{"formula": "the reaction SiHCH2CHCH2* → CH2CHCH2* + SiH* on Co/Si-terminated CoSi2(110)", "xc": "harmonic transition-state theory on RPBE//rev-vdW-DF2", "log10 of the backward rate constant in s⁻¹ (300 °C, per site at unit coverages)": 4.4}
{"formula": "reaction dmap* → CH3N(CH3)CH2C(CH3)O* + H* on Al/Ni-terminated NiAl(110) precovered with 2.4 dmap per nm²", "case": "1.64 nm² cell, dmap: 1-dimethylamino-2-propoxide", "xc": "harmonic transition-state theory on optB88-vdW//rev-vdW-DF2", "remark": "the same calculation in rev-vdW-DF2 missed its lab check on clean surfaces' barriers; the layer rearranges into a lower form than its reference; the layer has a lower arrangement that the search missed; the layer rearranges into a higher form than its reference, and a lower one may exist", "log10 of the backward rate constant in s⁻¹ (300 °C, per site at unit coverages)": 4.0}
{"formula": "reaction Co(tmeda)Cl2* + Si(CH3)3* → Co(tmeda)Cl* + SiCl(CH3)3* on Co(0001)", "case": "tmeda: tetramethylethylenediamine", "xc": "harmonic transition-state theory on optB88-vdW//rev-vdW-DF2", "remark": "the same calculation in rev-vdW-DF2 missed its lab check on barriers; a pose with a barely broken bond is lower; the barrier may be far too high, as the path may not begin at the reactant's lowest pose; the path may not begin at the reactant's pose; only an estimate, as no saddle converged", "log10 of the backward rate constant in s⁻¹ (300 °C, per site at unit coverages)": 3.1}
{"formula": "reaction O2* → 2 O* on Ir(111) precovered with 2.5 Me-amd per nm²", "case": "1.61 nm² cell, Me-amd: N,N'-dimethylacetamidinate", "xc": "harmonic transition-state theory on RPBE//rev-vdW-DF2", "log10 of the backward rate constant in s⁻¹ (300 °C, per site at unit coverages)": -2.5}
{"formula": "HCl* → Cl* + H* on Rh(100)", "xc": "harmonic transition-state theory on RPBE//rev-vdW-DF2", "remark": "no saddle, as the path falls straight to the products; a reactant or product has no intact minimum", "log10 of the backward rate constant in s⁻¹ (300 °C, per site at unit coverages)": 2.6}
{"formula": "reaction Mo(PhEt)2* → Mo(PhEt)* + PhEt* on Mo(111)", "case": "PhEt: ethylbenzene", "xc": "harmonic transition-state theory on optB88-vdW//rev-vdW-DF2", "remark": "the same calculation in rev-vdW-DF2 missed its lab check on barriers", "log10 of the backward rate constant in s⁻¹ (300 °C, per site at unit coverages)": -14.2, "log10 of the reaction probability per collision from the gas (300 °C)": 0.0}
{"formula": "the reaction SiHI2* → SiI2* + H* on Si-terminated Mo3Si(110) precovered with 14.8 N per nm²", "case": "1.35 nm² cell", "xc": "harmonic transition-state theory on RPBE//rev-vdW-DF2", "remark": "the surface itself rearranges; the layer rearranges into a lower form than its reference; the layer has a lower arrangement that the search missed; counts from the reactant's rearranged layer; the top may be too high, as its layer is in a higher form than the reactant's; may include a further rebuilding of the surface; the products may have a lower form, or attract", "log10 of the backward rate constant in s⁻¹ (300 °C, per site at unit coverages)": 13.1}
{"formula": "AlH2(CH3)(ads) → AlH2(ads) + CH3(ads) on mixed-terminated (Al/Ru) RuAl(110)", "xc": "harmonic transition-state theory on rev-vdW-DF2", "remark": "this method missed its lab check on barriers; the barrier may be far too high, as the path may not begin at the reactant's lowest pose; no saddle, as the path falls straight to the products", "log10 of the backward rate constant in s⁻¹ (300 °C, per site at unit coverages)": 9.1, "log10 of the reaction probability per collision from the gas (300 °C)": 0.0}
{"formula": "reaction Ru(acac)2(CO)2* + O* → Ru(acac)(CO)2* + CH3C(O)2CHC(CH3)O* on Ru(0001)", "case": "acac: acetylacetonate", "xc": "harmonic transition-state theory on r²SCAN+rVV10//rev-vdW-DF2", "remark": "the same calculation in rev-vdW-DF2 missed its lab check on barriers; a ligand is bound by another atom than usual; only an estimate, as no saddle converged", "log10 of the backward rate constant in s⁻¹ (300 °C, per site at unit coverages)": 0.2}
{"formula": "reaction Al(CH3)3* → Al(CH3)2* + CH3* on Al/Co-terminated CoAl(110) precovered with 6.6 CH3 per nm²", "case": "0.91 nm² cell", "xc": "harmonic transition-state theory on optB88-vdW//rev-vdW-DF2", "remark": "the same calculation in rev-vdW-DF2 missed its lab check on clean surfaces' barriers; the layer rearranges into a higher form than its reference, and a lower one may exist; an adsorbed state may be short-lived; only an estimate, as no saddle converged; DFT didn't follow the whole path", "log10 of the backward rate constant in s⁻¹ (300 °C, per site at unit coverages)": -3.2}
{"formula": "reaction Si2H6* → 2 SiH3* on Si-terminated PtSi(011) (axes b < a < c) precovered with 5.1 F per nm²", "case": "1.58 nm² cell", "xc": "harmonic transition-state theory on r²SCAN+rVV10//rev-vdW-DF2", "remark": "the same calculation in rev-vdW-DF2 missed its lab check on clean surfaces' barriers; only an estimate, as no saddle converged", "log10 of the backward rate constant in s⁻¹ (300 °C, per site at unit coverages)": -8.5, "log10 of the reaction probability per collision from the gas (300 °C, if the layer doesn't block it)": -17.5}
{"formula": "reaction W(CH3)* → W* + CH3* on Si-terminated tetragonal WSi2(112) precovered with 4.8 CH per nm²", "case": "1.24 nm² cell", "xc": "harmonic transition-state theory on r²SCAN+rVV10//rev-vdW-DF2", "remark": "the same calculation in rev-vdW-DF2 missed its lab check on clean surfaces' barriers; the layer rearranges into a higher form than its reference, and a lower one may exist; the surface itself rearranges; only an estimate, as no saddle converged", "log10 of the backward rate constant in s⁻¹ (300 °C, per site at unit coverages)": -3.1}
{"formula": "reaction H2* + Cl* → HCl* + H* on Ru/Si-terminated CsCl-type RuSi(110) precovered with 8.2 Cl per nm²", "case": "0.97 nm² cell", "xc": "harmonic transition-state theory on optB88-vdW//rev-vdW-DF2", "remark": "the same calculation in rev-vdW-DF2 missed its lab check on clean surfaces' barriers; the surface itself rearranges; the layer rearranges into a lower form than its reference; the layer has a lower arrangement that the search missed; the layer rearranges into a higher form than its reference, and a lower one may exist; the search may have missed a lower arrangement of the layer", "log10 of the backward rate constant in s⁻¹ (300 °C, per site at unit coverages)": 4.4}
{"formula": "elementary step Si3H8* ⟶ SiH3SiH2* + SiH3* on NbSi2(10-12) (Si termination) precovered with 7.8 CH3/nm²", "case": "1.53 nm² cell", "xc": "harmonic transition-state theory on r²SCAN+rVV10//rev-vdW-DF2", "remark": "the same calculation in rev-vdW-DF2 missed its lab check on clean surfaces' barriers; the surface itself rearranges; the layer rearranges into a higher form than its reference, and a lower one may exist; the saddle has no imaginary mode on a rigid slab; may include a further rebuilding of the surface; further bonds break past the saddle", "log10 of the backward rate constant in s⁻¹ (300 °C, per site at unit coverages)": -1.5}
{"formula": "SiH3Cl* scission to SiH3* + Cl* over Ni-terminated δ-phase Ni2Si (100) (lattice axes b < a < c) carrying 5.7 preadsorbed CO per nm²", "case": "1.05 nm² cell", "xc": "harmonic transition-state theory on RPBE//rev-vdW-DF2", "remark": "the layer rearranges into a higher form than its reference, and a lower one may exist; the barrier may be too high, as the path starts above the reactants' lowest state; no saddle was found on the path", "log10 of the backward rate constant in s⁻¹ (300 °C, per site at unit coverages)": 4.6}
{"formula": "reaction Hf(MeCp)2N* → Hf(MeCp)2* + N* on Hf/N-terminated HfN(100)", "xc": "harmonic transition-state theory on optB88-vdW//rev-vdW-DF2", "remark": "the same calculation in rev-vdW-DF2 missed its lab check on barriers; the barrier may be far too high, as the path may not begin at the reactant's lowest pose", "log10 of the backward rate constant in s⁻¹ (300 °C, per site at unit coverages)": 9.7}
{"formula": "SiHCl3* dissociation to SiHCl2* + Cl* on the (10-12) face of Si-terminated TaSi2 carrying 3.9 N(CH3)2 per nm²", "case": "1.53 nm² cell", "xc": "harmonic transition-state theory on r²SCAN+rVV10//rev-vdW-DF2", "remark": "the same calculation in rev-vdW-DF2 missed its lab check on clean surfaces' barriers; the layer rearranges into a higher form than its reference, and a lower one may exist; the barrier may be too low, as DFT didn't follow the whole path", "log10 of the backward rate constant in s⁻¹ (300 °C, per site at unit coverages)": 1.0}
{"formula": "reaction HfCp2Cl2* + SiI3* → HfCp2Cl* + SiClI3* on Si-terminated HfSi(210) (axes b < c < a)", "xc": "harmonic transition-state theory on optB88-vdW//rev-vdW-DF2", "remark": "the same calculation in rev-vdW-DF2 missed its lab check on barriers; an adsorbate has partly split; a pose with a barely broken bond is lower; only an estimate, as no saddle converged", "log10 of the backward rate constant in s⁻¹ (300 °C, per site at unit coverages)": 6.0}
{"formula": "adsorbed SiH4 → adsorbed SiH3 + adsorbed H on Co/Si-terminated CoSi(100) bearing 0.6 iPr-dad ligands per nm²", "case": "1.56 nm² cell, iPr-dad: 1,4-diisopropyl-1,4-diazabutadiene", "xc": "harmonic transition-state theory on rev-vdW-DF2", "remark": "this method missed its lab check on clean surfaces' barriers; the saddle has no imaginary mode on a rigid slab; the saddle is mainly another motion than the bond's breaking", "log10 of the backward rate constant in s⁻¹ (300 °C, per site at unit coverages)": 6.8, "log10 of the reaction probability per collision from the gas (300 °C, if the layer doesn't block it)": 0.0}
{"formula": "the reaction Ta(NH2)I3* → Ta(NH)I3* + H* on N-terminated ε-TaN(10-11)", "xc": "harmonic transition-state theory on r²SCAN+rVV10//rev-vdW-DF2", "remark": "the same calculation in rev-vdW-DF2 missed its lab check on barriers; a pose with a barely broken bond is lower; the barrier may be far too high, as the path may not begin at the reactant's lowest pose; no saddle was found on the path; further bonds break past the saddle", "log10 of the backward rate constant in s⁻¹ (300 °C, per site at unit coverages)": 6.4}
{"formula": "reaction Ti(Cp)* → Ti(cyclo[CCHCHCHCH])* + H* on Si/Ti-terminated Ti5Si3(0001)", "xc": "harmonic transition-state theory on rev-vdW-DF2", "remark": "this method missed its lab check on barriers; the program warned about an electronic state", "log10 of the backward rate constant in s⁻¹ (300 °C, per site at unit coverages)": 0.2}
{"formula": "Al(C2H5)2I* → Al(C2H5)2* + I*, Al/Cu-terminated θ-CuAl2(101)", "xc": "harmonic transition-state theory on optB88-vdW//rev-vdW-DF2", "remark": "the same calculation in rev-vdW-DF2 missed its lab check on barriers; no saddle was found on the path", "log10 of the backward rate constant in s⁻¹ (300 °C, per site at unit coverages)": 13.1, "log10 of the reaction probability per collision from the gas (300 °C)": 0.0}
{"formula": "cleavage of adsorbed SiH2I2 to adsorbed SiHI2 plus adsorbed H on Ni/Si-terminated NiSi(111) precovered to 1.9 dmap per nm²", "case": "1.54 nm² cell, dmap: 1-dimethylamino-2-propoxide", "xc": "harmonic transition-state theory on RPBE//rev-vdW-DF2", "remark": "the layer rearranges into a lower form than its reference; the layer has a lower arrangement that the search missed", "log10 of the backward rate constant in s⁻¹ (300 °C, per site at unit coverages)": 9.5}
{"formula": "the reaction SiBr2I* → SiBrI* + Br* on Si/Ti-terminated C54-TiSi2(131) (axes a < b < c)", "xc": "harmonic transition-state theory on r²SCAN+rVV10//rev-vdW-DF2", "remark": "the same calculation in rev-vdW-DF2 missed its lab check on barriers; a bond is so stretched that an adsorbate may be little more than its pieces", "log10 of the backward rate constant in s⁻¹ (300 °C, per site at unit coverages)": -1.1}